{"formula": "β-Si3N4(0001) with 6.0 NH2 and 6.0 NH per nm²", "case": "reaction N-H* + HfI4 → N-HfI3* + HI (first ligand exchange), 1.50 nm² cell", "xc": "ωB97M-V//r2SCAN+rVV10", "remark": "r2SCAN+rVV10 missed its lab check on barriers; a lower path may exist", "transition-state energy relative to the separated reactants [eV]": -0.78, "backward barrier from an intermediate [eV]": 0.75}
{"formula": "amorphous TiO2 with 4.1 OH per nm²", "case": "reaction Ru(tmm)(CO)3 → Ru(tmm)(CO)2* + CO (Ru(tmm)(CO)3 = tricarbonyl(trimethylenemethane)ruthenium) at a full inhibitor layer of bis(dimethylamino)dimethylsilane (bound by SiMe2(NMe2)2 + H* → SiC4H12N* + C2H7N; 2.0 per nm²), less one molecule per cell,, 1.46 nm² cell", "xc": "ωB97M-V//r2SCAN+rVV10", "remark": "not checked against measurements; one patch of a glass that a learned potential made", "transition-state energy relative to the separated reactants [eV]": 0.82, "activation energy from the adsorbed state [eV]": 1.68, "energy of the adsorbed products relative to the separated reactants [eV]": 0.42, "reaction energy from the separated reactants to the separated products [eV]": 0.43}
{"formula": "amorphous Al2O3 with 7.2 OH/nm²", "case": "reaction GaMe3 → GaMe2* + Me* (GaMe3 = trimethylgallium), cell footprint 1.11 nm²", "xc": "ωB97M-V//r2SCAN+rVV10", "remark": "r2SCAN+rVV10 missed its lab check on barriers; one patch of a glass that a learned potential made; other bonds change too; the slab has a lower form", "transition-state energy relative to the separated reactants [eV]": 0.36}
{"formula": "SiOCH model surface of methylated a-SiO2 (2.8 Si-CH3/nm², 1.4 OH/nm²)", "case": "reaction O-[C3H9Si]* + TiBr4 → O-TiBr3* + [C3H9Si]Br at a full inhibitor layer of (dimethylamino)trimethylsilane (bound by SiMe3(NMe2) + H* → SiC3H9* + C2H7N; 0.7 per nm²), cell footprint 1.45 nm²", "xc": "optB88-vdW//r2SCAN+rVV10", "remark": "not checked against measurements; one patch of a glass that a learned potential made; the slab may have a lower form", "transition-state energy relative to the separated reactants [eV]": 1.24, "activation energy from the adsorbed state [eV]": 1.93, "energy of the adsorbed products relative to the separated reactants [eV]": -0.36, "reaction energy from the separated reactants to the separated products [eV]": 0.04}
{"formula": "amorphous HfO2 with 6.7 OH per nm²", "case": "reaction Hf(NMe2)4 → HfC8H24N4(H)* (in which the surface's O-H bond parts, with what it took from the surface in brackets; Hf(NMe2)4 = tetrakis(dimethylamido)hafnium) at a full inhibitor layer of ethanethiol (bound by EtSH + OH* → C2H5S* + H2O; 3.3 per nm²), 1.19 nm² cell", "xc": "ωB97M-V//r2SCAN+rVV10", "remark": "not checked against measurements; an unconfirmed saddle; one patch of a glass that a learned potential made", "transition-state energy relative to the separated reactants [eV]": -0.75, "activation energy from the adsorbed state [eV]": 0.24, "TS energy on the inhibited surface relative to that on the uninhibited surface, each at its best site [eV]": 1.89}
{"formula": "clean Ru(0001)", "case": "reaction [C2H5S]* + HfCl4 → Cl* + [C2H5S]HfCl3 at a full inhibitor layer of diethyl sulfide (bound by Et2S → C2H5S* + C2H5*; 2.5 per nm²), cell footprint 1.57 nm²", "xc": "optB88-vdW//r2SCAN+rVV10", "remark": "not checked against measurements; from a constrained structure, not a true saddle; the products lie above the transition state", "transition-state energy relative to the separated reactants [eV]": 0.25}
{"formula": "bare TiN(100) surface", "case": "reaction HfCl4 → HfCl3* + Cl* at a full inhibitor layer of trimethoxy(propyl)silane (bound by Si(nPr)(OMe)3 → SiC5H13O2* + CH3O*; 1.7 per nm²), cell footprint 1.78 nm²", "xc": "r2SCAN+rVV10", "remark": "not checked against measurements; from a constrained structure, not a true saddle", "transition-state energy relative to the separated reactants [eV]": -1.79, "TS energy on the inhibited surface relative to that on the uninhibited surface, each at its best site [eV]": 0.26}
{"formula": "clean Mo(110)", "case": "reaction Ru(EtCp)2 → C14H17Ru* + H* (by C-H scission; Ru(EtCp)2 = bis(ethylcyclopentadienyl)ruthenium) at a full inhibitor layer of (dimethylamino)trimethylsilane (bound by SiMe3(NMe2) → SiC5H14N* + ½ H2; 2.0 per nm²), less one molecule per cell,, cell footprint 1.54 nm²", "xc": "optB88-vdW//r2SCAN+rVV10", "remark": "not checked against measurements; an unconfirmed saddle", "transition-state energy relative to the separated reactants [eV]": -2.37, "activation energy from the adsorbed state [eV]": 0.32, "TS energy on the inhibited surface relative to that on the uninhibited surface, each at its best site [eV]": 0.12}
{"formula": "clean W(110)", "case": "reaction [CH2O]* + Hf(MeCp)2Me(OMe) → Me* + [CH2O]Hf(MeCp)2(OMe)* (Hf(MeCp)2Me(OMe) = methoxo(methyl)bis(methylcyclopentadienyl)hafnium) at a full inhibitor layer of trimethoxy(propyl)silane (bound by Si(nPr)(OMe)3 → SiC5H13O2* + CH2O* + ½ H2; 2.0 per nm²), cell footprint 1.48 nm²", "xc": "optB88-vdW//r2SCAN+rVV10", "remark": "not checked against measurements; from a constrained structure, not a true saddle", "transition-state energy relative to the separated reactants [eV]": 0.75, "activation energy from the adsorbed state [eV]": 2.13}
{"formula": "bare Cu(111)", "case": "reaction Hf(NMe2)4 → C8H23HfN4* + H* (by C-H scission; Hf(NMe2)4 = tetrakis(dimethylamido)hafnium) at a full inhibitor layer of hexanethiol (bound by HexSH → C6H13S* + ½ H2; 6.1 per nm²), 1.48 nm² cell", "xc": "r2SCAN+rVV10", "remark": "not checked against measurements; a surface atom is drawn up, over an unknown barrier; an inhibitor lifts off the surface, over an unknown barrier; from a constrained structure, not a true saddle; includes a rearrangement of the surface", "transition-state energy relative to the separated reactants [eV]": 3.90, "activation energy from the adsorbed state [eV]": 4.38}
{"formula": "amorphous InGaZnO4 with 6.9 OH/nm²", "case": "reaction O-H* + Ru(tmm)(CO)3 → O-Ru(CO)3(tmm·H)* (Ru(tmm)(CO)3 = tricarbonyl(trimethylenemethane)ruthenium) at a full inhibitor layer of (dimethylamino)trimethylsilane (bound by SiMe3(NMe2) + H* → SiC3H9* + C2H7N; 3.4 per nm²), less one molecule per cell,, cell footprint 1.16 nm²", "xc": "rev-vdW-DF2//r2SCAN+rVV10", "remark": "not checked against measurements; from a constrained structure, not a true saddle; one patch of a glass that a learned potential made; the slab has a lower form; the true top may be higher", "transition-state energy relative to the separated reactants [eV]": 1.56, "activation energy from the adsorbed state [eV]": 2.04, "TS energy on the inhibited surface relative to that on the uninhibited surface, each at its best site [eV]": 1.17}
{"formula": "amorphous GeO2", "case": "reaction Ge-O + H2 → Ge-H + H-O of one molecule with one Ge-O bond, at one 1.74 Å bond picked as typical, with the attacked Ge bonded to 4 O, and the leaving O to 2 Ge at an angle of 126° to the bond", "xc": "PBE0-D3(BJ) on r2SCAN+rVV10 geometries", "remark": "barely checked against measurements; a learned potential made the glass; probably about 0.2 eV too low, to judge by coupled cluster on molecules; reducing the cations instead may be far more favourable", "transition-state energy relative to the gas-phase molecule and pristine glass [eV]": 2.17, "barrier height from the molecule's lowest-energy configuration adjacent to the bond [eV]": 2.27}